First-principles data

| Formula | Symmetry | System | Functional | Remark | Result |
|---|---|---|---|---|---|
| amorphous Ga2O3 | - | Ga atom (bonded to 4 O; 2.96 Å from the defect) at an O vacancy (charge +2; the missing O was bonded to 2 Ga; nearest metals Ga at 2.4 Å, Ga at 2.7 Å, Ga at 3.0 Å, Ga at 3.3 Å and Ga at 3.5 Å) | DFT-r2SCAN | not checked against measurements; a learned potential made the glass; without the cell's charged background, about 0.2 eV higher per unit of positive charge; with the core hole its sign may differ | initial-state contribution to the Ga 1s binding energy shift from the average over Ga atoms in the defect-free film 0.31 eV; initial-state Ga 1s core-level shift (CLS) from the same atom's binding energy in the pristine structure 0.32 eV |
| clean (110) face of InAs | - | reaction Be (adatom) + In (top layer) → Be (top layer) + In (adatom) (an adatom's exchange into the top layer), 1.57 nm² slab cell | r2SCAN+rVV10 | not checked against measurements | energy of the products relative to the reactants -1.41 eV |
| amorphous phase of InGaZnO4 (3 K/ps quench) | - | O atom (bonded to 1 Ga and 2 Zn at 1.82 to 1.96 Å), quenched structure 1, no defects | r2SCAN with semicore states | such values missed their lab check; a learned potential made the glass | C_Q(¹⁷O) -4.35 MHz |
| a-InGaZnO (In:Ga:Zn = 1:2:1) | - | Zn atom (bonded to 4 O; 3.78 Å from the defect) at an O vacancy holding one H (charge -1; as H on metal; the missing O was bonded to 1 In, 2 Ga and 1 Zn; nearest metals Ga at 1.6 Å, In at 1.8 Å, Ga at 2.1 Å, Zn at 2.6 Å and Zn at 3.6 Å) | LAK on r2SCAN geometries | such values missed their lab check; a learned potential made the glass; metals trap two of the electrons, and in HSE06 such forms are almost never as stable as charge +1 | ⁶⁷Zn NQCC (C_Q) -23.2 MHz |
| a 6-atom Cu cluster on α-cristobalite SiO2(101) with 4.9 Cl per nm² | - | lowest heaped or upright form | r2SCAN+rVV10 | - | shortest Cu-Cu distance in the cluster 2.25 angstrom; d_min to surface Cl 2.30 angstrom; sum of the Bader charges of the cluster atoms 0.07 e; net Hirshfeld spin moment of the cluster 0.0 μB; cluster–support adhesion energy, E_adh (gas-phase cluster fixed in the adsorbed geometry as reference, positive for binding) 1.51 eV |
| a-InGaZnO (In:Ga:Zn = 2:1:2) | - | Ga atom (bonded to 4 O; 3.61 Å from the defect) at an O vacancy holding one H (charge +1; as H on metal; the missing O was bonded to 1 In, 1 Ga and 1 Zn; nearest metals Ga at 1.6 Å, Zn at 2.0 Å, In at 2.4 Å, Zn at 3.5 Å and Zn at 3.7 Å) | DFT-r2SCAN | such values missed their lab check; a learned potential made the glass | nuclear quadrupole coupling constant C_Q of ⁷¹Ga -20.4 MHz; quadrupole asymmetry parameter η 0.14 |
| isolated Fe⁰–Cd⁰ atom pair | - | lowest-energy state found, with respect to the isolated atoms | scalar-relativistic PBE0 | not checked against measurements | energy relative to the separated atoms at R = 1.3 Å 41.94 eV; energy relative to the separated atoms at R = 1.4 Å 28.30 eV; energy relative to the separated atoms at R = 1.5 Å 18.77 eV; energy relative to the separated atoms at R = 1.6 Å 12.48 eV; energy relative to the separated atoms at R = 1.8 Å 5.326 eV; energy relative to the separated atoms at R = 2 Å 2.132 eV |
| substrate-free ZrO2 film 6 cation layers thick, cut parallel to the (001) plane of the monoclinic P21/c crystal | - | each face losing 1 O per 27 Å² and gaining 2 F for every O lost | HSE06 on r2SCAN+rVV10 geometries | not checked against measurements | surface formation energy (mean of both faces, relative to the crystal and free HF and H2O at 0 K) -0.10 J m-2; total energy referenced to the monoclinic (P21/c) bulk crystal and isolated HF and H2O at T = 0 K -27.6 meV per cation; reaction energy relative to the bare film per O replaced by 2 F, consuming HF and releasing H2O (negative if favorable) -2.639 eV; absolute difference in E_vac between the top and bottom surfaces 0.00 eV; IE shift vs. bare film (from bulk Ev, avg. of both faces) 0.12 eV |
| BN | F-43m | vacancy of N next to interstitial H, in its lowest form at each charge | DD-r2SCAN | not checked against measurements | relaxation volume (charge state +1, electron reservoir at the VBM) 2.2 Å3; relaxation volume in charge state +1 with the Fermi level at the conduction band minimum 2.8 Å3; change in formation energy per unit tensile biaxial strain in the (001) plane for charge state +1 with the Fermi level at the valence band maximum -87 meV/%; strain sensitivity of the defect formation energy under [110] uniaxial tensile stress, signed minimum over orientations (q = +1, Fermi level at VBM) -84 meV/%; max ∂E_form/∂ε for [110] uniaxial stress, tension positive, maximum taken over orientations, charge state q = +1, εF = VBM -4 meV/% |
| polar orthorhombic Hf0.5Zr0.5O2 whose cation sites are 12.5% Y and 6.25% Ce, with 3.12% of the O sites vacant to compensate | - | no applied stress, one quasirandom Hf13Zr13Y4Ce2O62 supercell, lowest-energy route found for polarity inversion of 32 f.u., path unconstrained | HSE06 on r2SCAN+rVV10 geometries | not checked against measurements; the polar phase is strongly distorted; a more distorted form of the stress-free polar phase is lower | energy barrier for polarization reversal 84.7 meV per formula unit |
| polar orthorhombic (Pca21) ZrO2 with Ca on 3.12% of the cation sites and compensating vacancies on 1.56% of the O sites | - | (111) film at -2% biaxial strain, one quasi-random Zr31CaO63 cell, uniform polarization reversal with oxygen crossing the cation planes, through Pbcm | DFT (LDA) | the same calculation in r2SCAN+rVV10 missed its lab check; real films switch at far lower fields | intrinsic Ec from the steepest slope of the path (forward) 14.4 MV/cm; homogeneous-switching coercive field from the path's steepest slope, backward 16.9 MV/cm |
| Zr | P63/mmc, hexagonal | interstitial nitrogen atom, lowest-energy site, N coordinated by 6 Zr, relative to gas-phase N2 | RPBE on rescaled r2SCAN geometries | the same calculation in r2SCAN missed its lab check on heats of solution | dissolution energy neglecting zero-point vibrations -3.34 eV; solution energy with zero-point vibrational energy (ZPVE) evaluated at the r2SCAN level -3.32 eV |
| CH3N(CH3)CH2C(CH3)O adsorbed on Ni-terminated δ-Ni2Si(100) (axes b < a < c) | - | - | optB88-vdW//rev-vdW-DF2 | the same calculation in rev-vdW-DF2 missed its lab check | Ead (negative = bound) -2.06 eV; formation energy relative to CH4(g), H2O(g), NH3(g) and H2(g) 3.28 eV |
| Si-terminated HfSi(210) slab with H2 adsorbed (bulk axes b < c < a) | - | - | detailed balance with unit sticking on optB88-vdW//rev-vdW-DF2 | the same calculation in rev-vdW-DF2 missed its lab check on binding energies | desorption rate constant at 200 °C, log10(k/s⁻¹) 11.2; desorption rate constant at 300 °C, log10(k/s⁻¹) 11.7; desorption rate constant at 400 °C, log10(k/s⁻¹) 12.0 |
| one Re atom on freestanding single-layer h-BN with an isolated N monovacancy | - | binding site reached from above the sheet | r2SCAN+rVV10 | this method missed its lab check | height above the mid-plane of the sheet 1.63 angstrom |
| substrate-free HfO2 film 8 cation layers thick, cut parallel to the (110) plane of the cubic Fm-3m crystal | - | 3 H2O adsorbed on each surface per 36 Å² cell | r2SCAN+rVV10 | not checked against measurements; the film left that phase as it relaxed, and what it became depends on the search; some molecules are loosely bound and turn easily; sensitive to the arrangement of H | mean cation–anion bond length in cation layer 7 (numbered from the higher-vacuum-level side) 2.117 angstrom; mean cation–anion bond length in cation layer 8 (numbered from the higher-vacuum-level side) 2.119 angstrom |